ZrPd2Pt5 (I4/mmm), (114) surface, ending in ZrPd2Pt5 over ZrPd2Pt5 by DFT-r2SCAN -> work function Φ 5.13 eV
monoclinic CdSbP (C2, #5), oxygen substitutional on phosphorus (OP), defect formation energy minimized over growth conditions by r2SCAN+rVV10 with HSE06 band edges -> defect formation energy ΔH_D,q (q = +1, E_F = E_V) 1.50 eV, defect formation energy ΔH_D,q (q = 0, E_F = E_V) 2.20 eV, defect formation energy ΔH_D,q (q = -1, E_F = E_V) 2.95 eV
orthorhombic AgYBaSe3 (Cmcm, #63), zirconium substitutional on yttrium (ZrY) by DFT-HSE06 (remark: further charges may be stable) -> ε(0/+1) − E_v 1.53 eV, donor ionization energy (0/+1) 0.55 eV
tetragonal In4As3Te (I-42m, #121), (001) surface plane, top layer 2 In, then 2 As by r2SCAN+rVV10 -> work function Φ 4.58 eV